Simulation summary

Rb4TlCl5 [I4/m] by r²SCAN+rVV10 -> ⟨V_Bader⟩(Rb) 28.6 Å3, ⟨V_Bader⟩(Tl) 33.8 Å3, ⟨V_Bader⟩(Cl) 38.3 Å3
RbBaZn2F8 [I-4] by HSE06 -> calculated energy band gap 0.00 eV
Bi4NiPd2 [C2/m, No. 12] by r²SCAN -> incompressibility 78 GPa
Bi2Hg [I4/mmm, No. 139] by r²SCAN+rVV10 -> first-neighbor distance r(Hg–Bi) 2.98 Å
Cs2F4OTi [Cmcm, No. 63] by r²SCAN -> hull distance 18 meV/atom, atomisation energy per atom 4.88 eV atom⁻¹, calculated density 4.02 g/cm³
Pt4Zn2Zr3 [C2/m, No. 12] by r²SCAN -> Zn-site V_zz -2.96 ×10²¹ V/m², EFG asymmetry parameter η at the Zn site 0.10, absolute value of eQV_zz/h at the zinc nucleus 8.72 MHz, frequency of the uppermost Zn NQR line 2.61 MHz
K2Ti(O2)F4·H2O [P21/c] by r²SCAN -> m_e* (DOS) 28 mₑ, effective density of states at the conduction band edge at 300 K 3.8e+21 per cm³, energy offset of the second conduction band from the first 0.00 eV, effective hole mass 11 mₑ, hole DOS mass m_dh 11 mₑ, effective density of states for holes at T = 300 K 9.6e+20 per cm³
NbZnGa [P4/nmm] by r²SCAN -> 4p orbital population per Ga atom (occupied states) 2.7, occupied Ga 4p band centre relative to E_F -3.51 eV